EuNb2V2O11 (R-3m, #166) / DFT-r2SCAN / density of states at the Fermi level 0.49 per eV per atom
Ni3Tl2S2 (R-3m) / DFT-r2SCAN / density of states at the Fermi level 0.55 per eV per atom
Sr5In9 (R-3m, #166) / DFT-r2SCAN / density of states at the Fermi level 0.38 per eV per atom
VZn (P4/mmm, #123) / DFT-r2SCAN / density of states at the Fermi level 0.49 per eV per atom
BaAuZn2Ga (Imm2, #44) / DFT-r2SCAN / density of states at the Fermi level 0.43 per eV per atom
VNiCuZn (P4mm, #99) / DFT-r2SCAN / density of states at the Fermi level 0.63 per eV per atom
Sc2Si (P4/nmm, #129) / DFT-r2SCAN / density of states at the Fermi level 0.65 per eV per atom
LaNi2GeN (Cmcm, #63) / DFT-r2SCAN / density of states at the Fermi level 0.49 per eV per atom
W2Fe3Pt4 (C2/m) / DFT-r2SCAN / density of states at the Fermi level 0.38 per eV per atom
ZrCu6Si2 (P4/mmm, #123) / DFT-r2SCAN / density of states at the Fermi level 0.35 per eV per atom
YAuIn5 (P4/mmm) / DFT-r2SCAN / density of states at the Fermi level 0.36 per eV per atom
Y2MgSe (R-3m, #166) / r2SCAN+rVV10 / density of states at the Fermi level 0.67 per eV per atom